DFT results

Task: estimate the DFT (LDA) result for Ba2SrAg (11-20) [R3m] (6.8 Å film).
Answer: work function 1.6 eV

Q: What does r2SCAN+SOC give for the (10-10) surface of Sc4RhAu2Ag [R-3m] (6.8 Å film)?
A: The work function is 3.4 eV.

Task: estimate the WC result for the (110) surface of MgSc2Hf [P4/mmm] (6.8 Å film).
Answer: work function 2.8 eV

Q: What does DFT-HSE06 give for IrPdZnSn (100) [I-4m2] (6.2 Å film)?
A: The work function is 4.5 eV.

Task: estimate the DFT-PBEsol result for Co5Si (101) [P4/mmm] (9.9 Å film).
Answer: work function 4.6 eV

Task: estimate the DFT-PBEsol result for Ti3Mo2 (0001) [R-3m] (18.3 Å film).
Answer: work function 3.7 eV

Task: estimate the DFT (LDA) result for PtAg3 (100) [I4/mmm] (8.1 Å film).
Answer: work function 5.1 eV

Task: estimate the DFT-PBEsol result for Y6FeSn2 (10-10) [P-62m] (20.9 Å film).
Answer: work function 3.2 eV

Task: estimate the DFT-r2SCAN result for YPt2Pd3 (0001) [R-3m] (7.0 Å film).
Answer: work function 4.2 eV

Q: What does DFT-HSE06 give for Bi3Se3O (0001) [P63/m] (12.1 Å film)?
A: The work function is 3.8 eV.

Task: estimate the DFT-HSE06 result for a film with its surfaces parallel to the (100) planes of Ta4Co5 (about 12 Å thick ({110} on the underlying cubic axes), with Ru for the outermost Co).
Answer: work function 3.9 eV

Task: estimate the DFT-r2SCAN result for MgCuAs (10-10) [P63mc] (10.6 Å film) (remark: doubtful).
Answer: work function 4.4 eV

Task: estimate the DFT-PBEsol result for TiCoAl (110) [Cmcm] (10.9 Å film).
Answer: work function 3.5 eV

Q: What does DFT-r2SCAN give for WMoCr (11-20) [P3m1] (4.3 Å film)?
A: The work function is 4.6 eV.

Q: What does r2SCAN+D3(BJ) give for HfZrGe2 (010) [Pmc21] (16.0 Å film)?
A: The work function is 3.8 eV.

Q: What does HSE12s give for Hf3ZrN3 (11-20) [R3m] (8.0 Å film)?
A: The work function is 3.4 eV.

Q: What does DFT-PBEsol give for Ir2ZnGa (110) [P4/mmm] (12.7 Å film)?
A: The work function is 5.2 eV.

Q: What does DFT-HSE06 give for a (11-20) film of LaZrPd2Sb2 (about 9 Å thick (on the ordered crystal's own axes))?
A: The work function is 3.7 eV.

Q: What does DFT-r2SCAN give for the (110) surface of RhNiCuGa [F-43m] (10.2 Å film)?
A: The work function is 4.9 eV.

Q: What does DFT-HSE06 give for the (100) surface of Ag2Cu3 [P4/mmm] (9.7 Å film)?
A: The work function is 4.2 eV.

Q: What does DFT-r2SCAN give for Zr4AlAs (101) [P4/mcc] (8.4 Å film)?
A: The work function is 3.5 eV.

Q: What does DFT-r2SCAN give for Ti2CoGa3 (10-10) [P63/mmc] (4.3 Å film)?
A: The work function is 4.0 eV.

Task: estimate the DFT-PBEsol result for a film with its surfaces parallel to the (111) planes of Mg3Ga (about 12 Å thick).
Answer: work function 3.8 eV

Task: estimate the DFT-r2SCAN result for NbNi3 (0001) [P63/mmc] (8.5 Å film).
Answer: work function 4.9 eV

Task: estimate the DFT-r2SCAN result for WRuGe2 (110) [Fm-3m] (6.5 Å film).
Answer: work function 4.6 eV

Q: What does optB88-vdW give for Sc2ZnN (001) [Cmcm] (8.8 Å film)?
A: The work function is 3.0 eV.

Task: estimate the r2SCAN+SOC result for the (101) surface of RhSn2 [I4/mcm] (8.5 Å film).
Answer: work function 4.5 eV

Task: estimate the HSEsol result for CoCu2Al8 (001) [C2/m] (9.9 Å film).
Answer: work function 4.0 eV

Task: estimate the DFT-HSE06 result for Na6CdGe2 (010) [C2/m] (7.8 Å film).
Answer: work function 3.1 eV

Q: What does AM05 give for a neutral vacant hafnium site (Va_{Hf}) in a sheet of HfZrS2Te2 (36-atom cell) (remark: doubtful)?
A: The work function is 5.7 eV.

Q: What does HSE12 give for ScNbGe (001) [I4/mmm] (14.8 Å film)?
A: The work function is 2.8 eV.

Q: What does r2SCAN+D3(BJ) give for Ti3VC2N2 (010) [C2/m] (7.5 Å film)?
A: The work function is 3.6 eV.